Computed values

| Compound | Space group | Case | Theory | Remark | DOS near EF (about ±0.2 eV) [states/eV per atom] |
|---|---|---|---|---|---|
| CaIr₂GaSi | P4/nmm | (100) surface, 4.1 Å thick film | r²SCAN | doubtful | 0.481 |
| Sr₂PdCuAs₂ | P6̄m2 | - | LDA | - | 0.305 |